Calculated properties

Sc5SeS5 [P-1], Hf substituting for Sc (site 2 of 3), 1 in 15 by PBEsol => ΔE$_{sub}$ 1.22 eV
BGe$_2$Ru$_2$Sr [P4/mmm], K$_\text{Sr}$ center, on 1 of 4 sublattice sites by PBEsol => ΔE$_{sub}$ 1.62 eV
Ga7BAs4Sb4 [Amm2], S substituting for As (site 1 of 3), 1 in 8 by LDA (remark: doubtful: it includes the strain energy of another functional's geometry) => ΔE$_{sub}$ -0.02 eV
AlCo$_2$Mn [P4/mmm], Cd$_\text{Al}$ center, on 1 of 8 sublattice sites by HSE06 (remark: doubtful: it includes the strain energy of another functional's geometry) => ΔE$_{sub}$ 0.85 eV